{"compound": "CdSn5O6", "space_group": "No. 8", "method": "GGA-PBE", "mean electron mass [electron masses]": 0.57}
{"compound": "ordered InP0.8Sb0.2", "space_group": "No. 82", "method": "RPBE", "mean electron mass [electron masses]": 0.05}
{"compound": "LiICl2", "space_group": "No. 166", "method": "PBEsol+D3(BJ)", "mean electron mass [electron masses]": 1.28}
{"compound": "Ga2B2N3P", "space_group": "Pmm2", "system": "at 2 GPa", "method": "rev-vdW-DF2", "mean electron mass [electron masses]": 0.39}
{"compound": "Mg4GeSiO8", "space_group": "No. 156", "system": "uniaxial strain ε = -1.6% along [0001]", "method": "rev-vdW-DF2", "mean electron mass [electron masses]": 0.41}
{"compound": "PbZrO2Se", "space_group": "No. 123", "system": "under an applied pressure of 15 GPa", "method": "GGA-PBE", "remark": "doubtful: the cell may not be fully relaxed", "mean electron mass [electron masses]": 0.12}
{"compound": "In2Ga2S3Se", "space_group": "No. 156", "method": "PBE+D3(BJ)", "mean electron mass [electron masses]": 0.14}
{"compound": "MoSeTe", "system": "2D sheet", "method": "r²SCAN", "mean electron mass [electron masses]": 0.59}
{"compound": "PdBrCl", "space_group": "No. 9", "method": "rev-vdW-DF2", "mean electron mass [electron masses]": 0.65}
{"compound": "ordered Si0.5Ge2.5N4", "space_group": "No. 6", "system": "uniaxial strain ε = -0.5% along [010]", "method": "GGA-PBEsol", "mean electron mass [electron masses]": 0.29}
{"compound": "chalcopyrite ZnGeP2", "space_group": "No. 122", "system": "uniaxial strain ε = +1.5% along [001]", "method": "GGA-PBEsol", "mean electron mass [electron masses]": 0.34}
{"compound": "MgCd2Zn5Se8", "space_group": "No. 156", "method": "GGA-PBEsol", "mean electron mass [electron masses]": 0.08}